First-principles data

Compound	Symmetry	Case	Functional	Result
MgSi2B12	Imma	-	r²SCAN	magnetic moment 0.0 μB/atom
YIr3Sn2	P6mm, No. 183	helium in an interstitial position	r²SCAN	binding energy of a single interstitial He atom -0.81 eV; V(host + one He atom) − V(host) 4.0 Å3; change in total magnetic moment of the cell on adding one He atom 0.00 Bohr magnetons
Ti2O	Pnnm, No. 58	(120) slab	r²SCAN	surface formation energy 2.0 J/m²
W3Re2C4	P63/mmc, No. 194	(0001) slab	the study of adsorption in HSE06+D4 (starting from r2SCAN's structures)	E_ads(H) from HSE06+D4 -0.71 eV; E_ads(Cl) from HSE06+D4 -2.24 eV; HSE06-D4 adsorption energy of H relative to that of Cl 1.53 eV
Lu16W7ReO47N	P1, No. 1	-	r2SCANh	calculated E_gap 2.4 eV
Ca4MgTe3Se2	Immm, No. 71	-	r²SCAN	mean atomic volume 29 A^3/atom
SrZr3N4	R-3m, No. 166	(0001) slab	r²SCAN	work function Φ 3.1 eV
Rb2Ca8Si3As2	R-3m	-	r²SCAN	ΔHf -0.7 eV/atom
CaTaAsO6	Pna21, No. 33	-	r²SCAN	modulus of elasticity in shear 98 GPa; Young's modulus 242 GPa
Zr15WO9N16	R3, No. 146	-	r²SCAN	ρ 6.13 g cm⁻³; atomization energy per atom 7.09 eV/atom
Sc3SiC	Cmcm, No. 63	helium in an interstitial position	r²SCAN	change in total magnetic moment of the cell on adding one He atom -1.18 Bohr magnetons
Ti3Hg2C2	R-3m	(0001) surface	r²SCAN	surface formation energy 0.9 J/m²
Cs3RbHfO4	Ima2, No. 46	-	r2SCAN+rVV10	ρ 4.86 g cm⁻³; atomization energy per atom 4.54 eV/atom
Ag2SnCl4	Fmm2, No. 42	-	HSE06 with spin-orbit coupling where it matters, averaged at 300 K, over all directions	HSE06 mean hole effective mass mh* 0.54 mₑ
W17Mo3S38	Imm2, No. 44	-	r2SCAN+rVV10	mean atomic volume 19 A^3/atom
SrCaLaBiO6	Pc, No. 7	-	r²SCAN	magnetic moment 0.0 μB/atom